r2SCAN+rVV10//rev-vdW-DF2 predicts that Al(CH3)2Cl* → Al(CH3)2* + Cl* on Al/Rh-terminated RhAl(110) with 5.9 Cl per nm² already adsorbed (slab cell with a surface area of 1.01 nm²) (remark: the same calculation in rev-vdW-DF2 missed its lab check on clean surfaces' barriers; only an estimate, as no saddle converged) has a transition-state level on the energy profile, with the gas-phase reactant as zero of -0.38 eV and a ΔETS relative to the clean surface (gas-phase reference for both) of 1.45 eV.